First-principles data

Task: estimate the r2SCAN+rVV10 with HSE06 band edges result for Li on W's site in 2H-WS2 (space group P63/mmc) (remark: such peaks were too low in GaN).
Answer: emission peak energy for radiative hole capture in charge state -2 0.97 eV

Task: estimate the r2SCAN with HSE06 band edges + a polaron self-interaction correction result for yttrium on the titanium site (Y$_{\mathrm{Ti}}$) in tetragonal perovskite barium metatitanate (remark: the perfect host is probably unstable at 0 K; such peaks were too low in GaN; this method missed its lab check on levels).
Answer: emission peak energy for radiative electron capture in charge state 0 2.12 eV

Task: estimate the r2SCAN+rVV10 with HSE06 band edges result for Cr on Mo's site in 2H-MoS2 (space group P63/mmc) (remark: such peaks were too low in GaN; this method missed its lab check on levels).
Answer: emission peak energy for radiative hole capture in charge state -1 0.95 eV

Q: What does r2SCAN with HSE06 band edges give for tantalum at an interstitial site (Ta$_{\mathrm{i}}$) in orthorhombic disilicon dinitride oxide (Si$_2$ON$_2$) (space group Cmc2$_1$, #36) (remark: a lower state may be missing; such peaks were too low in GaN)?
A: The emission peak energy for radiative hole capture in charge state 0 is 2.19 eV.

Q: What does r2SCAN with HSE06 band edges give for Bi on Ga's site in beta-Ga2O3 (space group C2/m) (on the 4i site with 6 O neighbours at a mean 2.00 Å) (remark: such peaks were too low in GaN)?
A: The emission peak energy for radiative hole capture in charge state 0 is 1.25 eV.

Task: estimate the r2SCAN with HSE06 band edges + a polaron self-interaction correction result for germanium on the titanium site (Ge$_{\mathrm{Ti}}$) in anatase titanium(IV) oxide (remark: a charge may not be stable; such peaks were too low in GaN).
Answer: emission peak energy for radiative electron capture in charge state +1 2.08 eV

Q: What does r2SCAN with HSE06 band edges give for carbon at an interstitial site (C$_{\mathrm{i}}$) in ferroelectric lithium metatantalate (remark: a lower state may be missing; such peaks were too low in GaN)?
A: The emission peak energy for radiative hole capture in charge state +2 is 1.22 eV.

Task: estimate the r2SCAN with HSE06 band edges result for C on O's site in rhombohedral YOF (space group R-3m) (remark: a charge may not be stable; such peaks were too low in GaN).
Answer: emission peak energy for radiative electron capture in charge state +2 2.05 eV

Q: What does r2SCAN with HSE06 band edges give for gold at an interstitial site (Au$_{\mathrm{i}}$) in β-trisilicon tetranitride (remark: a lower state may be missing; a charge may not be stable; such peaks were too low in GaN)?
A: The emission peak energy for radiative hole capture in charge state 0 is 2.27 eV.

Task: estimate the r2SCAN+rVV10 with HSE06 band edges result for tantalum on the indium site (Ta$_{\mathrm{In}}$) in cubic AlAs$_4$In$_3$ (space group P-43m, #215) (ordered alloy) (remark: such peaks were too low in GaN).
Answer: emission peak energy for radiative electron capture in charge state +2 0.55 eV

Q: What does r2SCAN with HSE06 band edges give for antimony on the aluminum site (Sb$_{\mathrm{Al}}$) in monoclinic Al$_7$N$_8$Sc (space group Cm, #8) (ordered alloy, Wyckoff position 2a, coordinated by 4 N at an average distance of 1.91 Å) (remark: a charge may not be stable; such peaks were too low in GaN)?
A: The emission peak energy for radiative hole capture in charge state +1 is 1.89 eV.

Q: What does r2SCAN+rVV10 with HSE06 band edges give for Nb on In's site in zinc-blende InP (space group F-43m) (remark: such peaks were too low in GaN)?
A: The emission peak energy for radiative electron capture in charge state +1 is 0.61 eV.

Task: estimate the r2SCAN with HSE06 band edges + a polaron self-interaction correction result for hafnium on the germanium site (Hf$_{\mathrm{Ge}}$) in α-quartz germanium(IV) oxide (remark: such peaks were too low in GaN).
Answer: emission peak energy for radiative electron capture in charge state +1 2.60 eV

Task: estimate the r2SCAN with HSE06 band edges result for gold on the zirconium site (Au$_{\mathrm{Zr}}$) in monoclinic hafnium zirconate (HfZrO$_4$) (space group P2$_1$, #4) (ordered alloy) (remark: such peaks were too low in GaN).
Answer: emission peak energy for radiative hole capture in charge state -2 1.94 eV

Q: What does r2SCAN with HSE06 band edges give for rhenium on the hafnium site (Re$_{\mathrm{Hf}}$) in ferroelectric orthorhombic hafnium(IV) oxide (remark: such peaks were too low in GaN)?
A: The emission peak energy for radiative electron capture in charge state +1 is 1.63 eV.

Task: estimate the r2SCAN with HSE06 band edges result for silver on the yttrium site (Ag$_{\mathrm{Y}}$) in cubic yttrium sesquioxide (space group Ia-3, #206) (at the 8a Wyckoff position with 6 O nearest neighbours, average distance 2.28 Å) (remark: such peaks were too low in GaN).
Answer: emission peak energy for radiative electron capture in charge state -1 1.86 eV